Simulation summary

compound; symmetry; method; remark; ΔH_mix relative to BC2N (Pmm2) and BC2P (Pmm2) [meV atom⁻¹]
B3C6P2N; P1; WC; doubtful: it includes the strain energy of another functional's geometry; 104.0